First-principles data

amorphous indium zinc oxide with an atomic In:Zn ratio of 1:3, O atom (bonded to 2 In and 1 Zn; 2.64 Å from the defect) at an O vacancy (charge +2; the missing O was bonded to 1 In and 3 Zn; nearest metals Zn at 2.2 Å, Zn at 2.2 Å, In at 2.6 Å, Zn at 2.6 Å and Zn at 3.5 Å) | r²SCAN (remark: such values missed their lab check; a learned potential made the glass) | quadrupole coupling C_Q of ¹⁷O -4.22 MHz | field-gradient asymmetry η 0.66
2H-aluminum nitride, H_i-C_N, charge +4, C1 symmetry, local vibrational mode: the 2nd highest of 4, a bend or wag of H across its bond to C | HSE06 at r2SCAN's lattice (remark: the structure may be metastable in r2SCAN) | harmonic wavenumber 1354 cm-1
gaseous Mo(C4H6)(CO)4, name: (butadiene)tetracarbonylmolybdenum | G0W0@ωB97X-D3(BJ)//ωB97X-D3(BJ) (remark: not checked against measurements) | binding energy of occupied level 1 (counted from the highest, with levels of like energy grouped) 7.5 eV | binding energy of occupied level 2 (counted from the highest, with levels of like energy grouped) 8.0 eV | binding energy of occupied level 3 (counted from the highest, with levels of like energy grouped) 8.3 eV | binding energy of occupied level 4 (counted from the highest, with levels of like energy grouped) 10.0 eV | binding energy of occupied level 5 (counted from the highest, with levels of like energy grouped) 12.0 eV | binding energy of occupied level 6 (counted from the highest, with levels of like energy grouped) 13.5 eV
hafnon (hafnium orthosilicate), P_Si-La_Hf, charge +1, spin 1/2, about C2v symmetry, nucleus: P with 4 O at 1.53 to 1.54 Å, part of the defect, 5.31 Å from the atom with the most spin | r2SCAN on HSE06 geometries (remark: not a gapped ground state in this method) | net spin on the atom (in its Voronoi cell) 0.000 electrons
2H-WSe2 (P63/mmc) containing 2.0×10²¹ cm⁻³ substitutional Cl_Se defects (6.25% of Se sites), layered bulk, periodic dopants (q = 0), undoped r2SCAN+rVV10 cell, w/o SOC | TASK on r2SCAN+rVV10 geometries (remark: not checked against measurements) | shift on doping of the lowest level into which the conduction band edge splits (majority spin) -0.570 eV | spectral weight of the lowest level into which the conduction band edge splits (majority spin) 15 % | shift on doping of the second-lowest level into which the conduction band edge splits (majority spin) -0.170 eV | spectral weight of the second-lowest level into which the conduction band edge splits (majority spin) 50 % | shift on doping of the third-lowest level into which the conduction band edge splits (majority spin) -0.098 eV | spectral weight of the third-lowest level into which the conduction band edge splits (majority spin) 11 %
corundum (aluminum oxide), Zr_Al-C_Al, charge +1, spin 1/2, about C3 symmetry, nucleus: Al with 6 O at 1.82 to 2.14 Å, 3.19 Å from the atom with the most spin, mean of 3 alike | PBEsol on HSE06 geometries (remark: this charge is never the stable one; the isotropic part lacks core polarization) | isotropic ²⁷Al hyperfine coupling a 16.4 MHz | axial ²⁷Al hyperfine coupling b (A∥ = a + 2b) 1.47 MHz
SiH3Cl(ads) → SiH3(ads) + Cl(ads) on Si-terminated IrSi(011), axes b < a < c, at an Si precoverage of 7.6 nm⁻², supercell area of 1.57 nm² | rev-vdW-DF2 (remark: this method missed its lab check on clean surfaces' barriers) | activation barrier from the adsorbed reactant 0.54 eV | energy of the transition state relative to the gas-phase reactant 0.14 eV
beta-silicon nitride, H_i-Vac_N, N site, CN = 3 (Si), d_avg = 1.73 Å, M = 0 μB (q = +2), 1 μB (q = +1) | HISS (remark: one charge is never the lowest (negative U); other motions may carry the capture; one vibration describes it poorly; such barriers missed their lab check, and real ones can be far lower) | Marcus capture barrier (electron capture at charge +2) 0.62 eV
cubic Y2O3 (Ia-3), N on O's site next to a vacancy of Y, charge -1, spin 1/2, on the Y site with 6 O at a mean 2.28 Å, about C1 symmetry, nucleus: Y with 6 O at 2.24 to 2.33 Å, 5.0 Å from the atom with the most spin | HSE06 (remark: this charge is never the stable one; the isotropic part lacks core polarization) | isotropic ⁸⁹Y hyperfine coupling a -1.91 MHz | axial ⁸⁹Y hyperfine coupling b (A∥ = a + 2b) -0.20 MHz
rock-salt tantalum monocarbide, Pt_Ta | PBEsol (remark: not checked against measurements) | change in formation energy at a hydrostatic volume change of -1.5% 25 meV | change in formation energy at a hydrostatic volume change of +1.5% -28 meV | change in formation energy at -2% biaxial strain in the (001) plane -15 meV | change in formation energy at +2% biaxial strain in the (001) plane -118 meV | change in formation energy at -1% strain under uniaxial stress along [100] 4 meV | change in formation energy at +1% strain under uniaxial stress along [100] -25 meV
Ni2Al3 intermetallic (P-3m1, #164), vacancy-mediated migration of Sb, Sb on an Ni site next to an Ni vacancy, the lowest-energy complex having Sb shifted to Al's site, μ limits set by elemental references or spontaneous vacancies, other phases excluded | r²SCAN (remark: this method missed its lab check; may not be converged with the cell's size; an upper bound; diffusion in real samples may be far faster) | activation energy of diffusion with equilibrium vacancies (Ni-rich) 3.42 eV | activation energy of diffusion with equilibrium vacancies (Al-rich) 1.82 eV
c-boron phosphide, Au_B | HSE06 (remark: spin-orbit coupling matters here, and is left out; less sure for a partly filled d or f shell) | transition level above valence band (+1/0) 0.54 eV | transition level below conduction band (+1/0) 1.42 eV | transition level above valence band (0/-1) 1.15 eV | transition level below conduction band (0/-1) 0.81 eV
initially bare α-quartz SiO2(0001), closed by siloxane bridges, then modified (added HF: 4.9 per nm²), recoil ejection of Si(OH)2 from the surface, kick along the outward normal to the group Si(OH)2 as a whole, which has 2 Si-O bonds to the surface and whose Si lies 1.32 Å below the highest atom, 1.44 nm² cell at 0 K, one trajectory after a recoil of 19.47 eV | r2SCAN molecular dynamics | gain in potential energy (at 6.94 fs) 2.46 eV | gain in potential energy (at 14.11 fs) 5.58 eV | gain in potential energy (at 23.1 fs) 8.61 eV | gain in potential energy (at 34.56 fs) 11.34 eV | gain in potential energy (at 54.28 fs) 11.52 eV | gain in potential energy (at 81.61 fs) 13.59 eV
nickel (Ni) (Fm-3m, #225), non-close-packed step running along [11-2] on the (111) surface, non-reconstructed (465) vicinal slab, 1 ML step height, 12.2 Å terrace width | r2SCAN+rVV10 on rescaled PBEsol geometries (remark: such dipoles came out smaller than the few measured ones) | step dipole moment per period (positive if it lowers the work function) 0.319 D
monoclinic hafnia (P21/c, #14), Zr_Hf-Ti_Hf, charge +1, spin 1/2, about C1 symmetry, nucleus: O with 3 Hf at 2.15 to 2.24 Å and 1 Ti at 2.24 Å, 2.83 Å from the atom with the most spin | r2SCAN on HSE06 geometries (remark: in a test radical the isotropic part was over 25% off the all-electron value) | isotropic ¹⁷O hyperfine coupling a -2.95 MHz | axial ¹⁷O hyperfine coupling b (A∥ = a + 2b) -3.45 MHz
a Si vacancy with added 2 H near the interface of nitrided SiO2 on 4H-SiC(11-20), 2.2 Å into the 4H-SiC from interface 1 | HSE06 (remark: one site in one model; a nearby site is lower; a lower state of another sort isn't counted; not checked against measurements) | binding energy (positive if bound) relative to 2 free H atoms (Fermi level at the CBM of 4H-SiC) 8.43 eV
IGZO (InGaZnO4) (P2/m, #10), Sn_Ga-N_O, no cation disorder, O site with first shell of 2 Ga + 2 Zn at mean distance 2.03 Å, net spin moment 1 μB in charge state +3 and 0 μB in charge state +2 | HISS (remark: one charge is never the lowest (negative U); the pair isn't bound at some charges; such values missed their lab check) | vertical emission energy if radiative (electron capture at charge +3) 1.27 eV | vertical photoionization energy (hole release from charge +3) 2.77 eV
wurtzite gallium(III) nitride (P63mc, #186), Fe_Ga-F_N, charge +1, spin 2, about Cs symmetry, nucleus: Ga with 4 N at 1.92 to 1.96 Å, 3.21 Å from the atom with the most spin, mean of 2 alike | HSE06 | quadrupole coupling eQVzz/h of ⁶⁹Ga 6.24 MHz | field-gradient asymmetry η 0.39 | net spin on the atom (in its Voronoi cell) 0.009 electrons | net s spin on the atom (in its PAW sphere) 0.003 electrons | net p spin on the atom (in its PAW sphere) 0.005 electrons | net d spin on the atom (in its PAW sphere) 0.003 electrons
amorphous HfO2 between TaN(001) electrodes with 4.8 more O per nm², N atom (bonded to 4 Ta at 2.02 to 2.15 Å; 2.7 Å from the defect's centre; 0.4 Å into the electrode from the electrode's outer plane) at interstitial N (1.6 Å into the amorphous HfO2 from the electrode's outer plane) in a stack | LAK ΔSCF on r2SCAN geometries (remark: atoms' shifts narrowly missed their lab check; one small model of the interface; the stack has a lower, rebuilt form; includes a wider rearrangement of the stack) | core-level N 1s binding energy (from the Fermi level, calibrated to one measured line) 396.38 eV | core-level N 1s binding-energy shift (relative to the mean line inside the electrode without the defect) -1.59 eV
one Ta atom adsorbed on the Al(111) slab with an applied equibiaxial tensile strain of 1.5% | RPBE (remark: the same calculation in r2SCAN+rVV10 missed its lab check on metal adatoms; the adatom is metastable, as it's lower once it enters or rearranges the surface) | adsorption energy from the free atom (negative if bound) -4.153 eV
amorphous gallium zinc oxide with an atomic Ga:Zn ratio of 2:1, O atom (bonded to 3 Ga; 2.68 Å from the defect) at interstitial H (charge -1; as a hydroxyl; nearest metals Ga at 2.5 Å, Zn at 2.5 Å, Ga at 2.5 Å, Ga at 2.7 Å and Ga at 2.8 Å) | LAK on r2SCAN geometries (remark: such values missed their lab check; a learned potential made the glass; metals trap two of the electrons) | quadrupole coupling C_Q of ¹⁷O 5.51 MHz
gas-phase reaction SiH(CH3)2(OH) + H2O → SiH(CH3)(OH)2 + CH4 | PBE0-D3(BJ)//ωB97X-D3(BJ) (remark: the same calculation in ωB97M-V missed its lab check on activation energies) | activation enthalpy at 298 K (from separated reactants, singlet path) 153.1 kJ/mol
(001)-oriented polar orthorhombic ZrO2 (space group Pca2_1) between short-circuited (110)-oriented tungsten electrodes, 8 cation planes thick, bcc W strained to fit the film, abrupt single-domain model, polarization counted from cubic fluorite, with 1/2 O added and 1/2 H added for each outermost cation at its top interface, polarized toward the top interface | TASK on r2SCAN+rVV10 geometries (remark: the same calculation in HSE06 missed its lab check) | electron barrier (interface that the polarization points away from) 1.85 eV | electron barrier (interface that the polarization points toward) 1.61 eV | hole barrier (interface that the polarization points away from) 3.29 eV | hole barrier (interface that the polarization points toward) 3.53 eV
silicon (Si) (Fd-3m, #227), sodium interstitial at the extrinsic Frank partial, Burgers vector 1/3⟨111⟩, line along ⟨110⟩, fault plane (111), core structure: 5/7 ring, with every atom fourfold, one defect per 15.4 Å of line | r²SCAN (remark: this method missed its lab check) | binding energy to the dislocation (positive if they attract, charge +1) 1.10 eV